Compound, Space group, Theory, Width of hyperbolic range [eV], Mean interband ε2 from 800 to 2500 nm
Ir2PdZn8, Cmmm, r²SCAN, 0.00, 43
Ag4In2Mg3, P-3m1, r²SCAN, 0.00, 24
Ag3Bi, P63/mmc, r²SCAN, 0.00, 48
LaCuAuSn2, P4/nmm, r²SCAN, 0.00, 33